First-principles data

Calculations on BiZnO3 in R3 with r²SCAN+rVV10 yield a mass per unit volume of 8.55 g/cm^3, an energy relative to competing phases of 108 meV atom⁻¹ and a cohesive energy of 3.82 eV per atom. With r2SCAN, we obtain for ErBO3 in C2/c a formation energy from the elements of -3.42 eV per atom. Calculations on PdSnS in P213 with PBEsol, with HSE06's band energies (remark: not converged) yield a τm (holes) of 75 fs, a μp along the axis of maximum hole mobility, from full matrix elements of 310 cm² V⁻¹ s⁻¹, a μ(m*_DOS/m0)^(3/2) for holes of 580 cm² V⁻¹ s⁻¹ and an ambipolar charge-carrier mobility (μ_amb) of 105 cm² V⁻¹ s⁻¹. With an optimally tuned hybrid (PBE-based, with a spin-orbit correction), we obtain for chalcopyrite BeGeAs2 a theoretical Eg^dir − Eg (optimally tuned hybrid) of 0.41 eV.